Simulation summary

Task: estimate the DFT (r2SCAN) result for Pt6Pd5Zr (Immm).
Answer: CIE L* 84, a* 0.00, CIE b* 2 and CIELAB chroma C* 2

Q: What does DFT (r2SCAN) give for In2AuPd5 (Pbam)?
A: The CIE L* is 85, the a* is 0.00, the CIE b* is 7 and the CIELAB chroma C* is 7.

Task: estimate the DFT (r2SCAN) result for Ga2CuPtLa (P4/nmm).
Answer: CIE L* 78, a* 2, CIE b* 3 and CIELAB chroma C* 4

Q: What does DFT (r2SCAN) give for TaNb6Ga (Pm-3)?
A: The CIE L* is 83, the a* is 0.00, the CIE b* is 3 and the CIELAB chroma C* is 3.

Q: What does DFT (r2SCAN) give for FeCoGe4 (I4/mcm)?
A: The CIE L* is 81, the a* is 2, the CIE b* is 3 and the CIELAB chroma C* is 4.

Task: estimate the DFT (r2SCAN) result for AlPd2Mg (P4/mmm).
Answer: CIE L* 82, a* 3, CIE b* 29 and CIELAB chroma C* 29

Task: estimate the DFT (r2SCAN) result for ordered Hf0.25Zr0.75Rh (P4/mmm).
Answer: CIE L* 69, a* 9, CIE b* 8 and CIELAB chroma C* 12

Task: estimate the DFT (r2SCAN) result for LaMgRu (Cmce).
Answer: CIE L* 76, a* -2, CIE b* 3 and CIELAB chroma C* 4

Task: estimate the DFT (r2SCAN) result for Sn4Ir2Sr3 (C2/m).
Answer: CIE L* 72, a* 1, CIE b* 1 and CIELAB chroma C* 2

Q: What does DFT (r2SCAN) give for TiHfCSe (P63mc)?
A: The CIE L* is 69, the a* is 5, the CIE b* is 9 and the CIELAB chroma C* is 10.

Task: estimate the DFT (r2SCAN) result for Pd3MgAs (C2/m).
Answer: CIE L* 81, a* 1, CIE b* 3 and CIELAB chroma C* 3

Q: What does DFT (r2SCAN) give for Rh6YbAs4 (P-6m2)?
A: The CIE L* is 76, the a* is -1, the CIE b* is 0.00 and the CIELAB chroma C* is 1.